{"compound": "Zr2TiGeO8", "space_group": "No. 8", "method": "r²SCAN", "calculated lowest direct bandgap [eV]": 3.434}